According to LAK on r²SCAN geometries, a Zn atom (bonded to 4 O; 2.48 Å from the defect) at interstitial H (charge -1; as a hydroxyl; nearest metals Zn at 2.5 Å, Ga at 2.6 Å, Ga at 2.6 Å, Zn at 2.7 Å and In at 3.0 Å) in amorphous InGaZnO4 (remark: such values missed their lab check; a learned potential made the glass; it may ionize in a larger cell; metals trap two of the electrons, and in HSE06 such forms are almost never as stable as charge +1; includes a lasting rearrangement of the glass) has a quadrupole coupling C_Q of ⁶⁷Zn of 19.6 MHz.